1. hydroxylated monoclinic HfO2(-111), with 2.3 terminal OH and 2.3 bridging OH per nm², reaction O-H* + MoO2Cl2 → O-MoO2Cl* + HCl, 1.31 nm² cell, gas at 10 Pa: transition-state theory on optB88-vdW//r2SCAN+rVV10 (remark: not checked against measurements; with estimated vibrations) Arrhenius activation energy for product desorption into the gas phase at 250 °C 0.33 eV, log10 of the first-order rate constant for desorption of the gaseous product in s⁻¹ at 250 °C 11.9
2. amorphous SiO2 with 4.1 OH per nm², reaction [C4H10O3P]* + Ru(chd)(CO)3 → [C4H10O3P]Ru(chd)(CO)2* + CO (Ru(chd)(CO)3 = tricarbonyl(1,3-cyclohexadiene)ruthenium) at a full inhibitor layer of butylphosphonic acid (bound by BuPO3H2 + OH* → PC4H10O3* + H2O; 3.4 per nm²), 1.45 nm² cell, gas at 10 Pa: transition-state theory on HSE06-D3(BJ)//r2SCAN+rVV10 (remark: not checked against measurements; one patch of a glass that a learned potential made; the slab has a lower form; with estimated vibrations) Arrhenius activation energy for product desorption into the gas phase at 250 °C 0.21 eV, log10 of the first-order rate constant for desorption of the gaseous product in s⁻¹ at 250 °C 11.5
3. beta-Si3N4 (0001) with 6.0 OH and 6.0 NH groups per nm², reaction O-H* + HfI4 → O-HfI3* + HI, 1.50 nm² slab cell, gas phase at 10 Pa: transition-state theory on HSE06-D3(BJ)//r2SCAN+rVV10 (remark: not checked against measurements; the slab has a lower form) Arrhenius activation energy for product desorption into the gas phase at 250 °C 0.43 eV, log10 of the first-order rate constant for desorption of the gaseous product in s⁻¹ at 250 °C 10.5
4. amorphous Al2O3 with 7.2 OH per 100 Å² of surface, reaction C6H6O3P* + H* → C6H6 + HO3P* at a full inhibitor layer of phenylphosphonic acid (bound by PhPO3H2 + OH* → PC6H6O3* + H2O; 3.6 per nm²), 1.11 nm² supercell: transition-state theory on r2SCAN+rVV10 (remark: this method missed its lab check on layers' densities and losses; one patch of a glass that a learned potential made; the slab has a lower form) Arrhenius activation energy for product desorption into the gas phase at 250 °C 0.43 eV, log10 of the attempt frequency for desorption of the volatile product in s⁻¹ at 250 °C 15.0, log10 of the first-order rate constant for desorption of the gaseous product in s⁻¹ at 250 °C 10.9